Computed values

| Formula | Symmetry | Theory | Calculated band gap [eV] |
|---|---|---|---|
| SnPd4In | Cmmm | hybrid DFT (HSE06) | 0.00 |